DFT results

With HSE06 hybrid DFT, we obtain for a complex of hafnium-site tungsten and the oxygen vacancy in monoclinic HfO$_{2}$ (charge -2, spin 1, on the O site with 3 Hf at a mean 2.08 Å, about C1 symmetry, nucleus: O with 3 Hf at 2.08 to 2.22 Å and 1 W at 2.18 Å, 2.18 Å from the atom with the most spin) (remark: the ground state is unsure) a ¹⁷O A-tensor eigenvalue of smallest magnitude of 1.93 MHz, a ¹⁷O A-tensor eigenvalue of intermediate magnitude of 4.31 MHz, an oxygen-17 hyperfine interaction tensor eigenvalue farthest from zero of -6.37 MHz and a core spin-polarisation contribution to A$_{iso}$(¹⁷O) of 1.68 MHz.